Calculated properties

Formula; Symmetry; Case; Theory; Remark; Result; measured
Tl2WO4; Pnma, no. 62; -; r2SCAN meta-GGA; -; "mass per unit volume 7.65 g/cc; formation energy ΔEcp relative to the most competing phases 10 meV atom⁻¹; atomisation energy per atom 5.11 eV atom⁻¹"; Tl2WO4 (hexagonal): density 7.854 g/cm³
monoclinic GaAlO3; -; -; HSE06, of the electrons alone, at long wavelengths; -; "optical anisotropy Δn 0.043; refractive index (RI) 1.800"; -
YRhO3; Pnma, no. 62; gap: HSE06, wavelength: 193, period: 100, width: 30, height: 150; an index that was given by hand; with an index that was given by hand; "wire-grid extinction ratio (ER) at λ = 193 nm 49.7 dB; wire-grid polarizer transmittance at 193 nm 28 %; film refractive index at 193 nm 2.24; k_film(193 nm) 1.14"; -
Tb3Al; Pm-3m; -; isotropic Eliashberg theory in r²SCAN; -; Tc (iso. Eliashberg, r2SCAN) 4.2 K; -